PtCu3 (Cmmm, No. 65) by r2SCAN -> bulk modulus 188 GPa
Ca4NPTe (Cmcm, No. 63) by PET-OMat-S (machine-learned potential) -> bulk modulus 52 GPa
HfTiNbGa (P4mm, No. 99) by HSE06 -> bulk modulus 125 GPa
ZrCu3NiGa (R3m, No. 160) by PET-OMat-S (machine-learned potential) -> bulk modulus 136 GPa
In2GaNAs2 (P3m1, No. 156) by SevenNet-l3i5 (machine-learned potential) -> bulk modulus 54 GPa
Cu2TlAlSe2S2 (P1, No. 1) by PBEsol -> bulk modulus 70 GPa
MgBe2ZnS4 (P-42m, No. 111) by PBEsol+U -> bulk modulus 81 GPa
IrCuGaAl (Cmme, No. 67) by PBEsol -> bulk modulus 191 GPa